Simulation summary

[DFT (r2SCAN)] 4H-silicon carbide, complex formed by a vanadium atom occupying a Si lattice site and a P atom occupying a Si lattice site, 4H polytype, charge +1, C1 symmetry, atom: the defect's P, with 4 C as neighbours: highest local vibrational mode (LVM) frequency with only this atom allowed to move = 527 cm-1, ν̃_E (intermediate-stiffness axis, all other atoms fixed) = 512 cm-1, Einstein-oscillator wavenumber ν̃_E for one atom vibrating along its axis of smallest force constant in an otherwise rigid lattice = 507 cm-1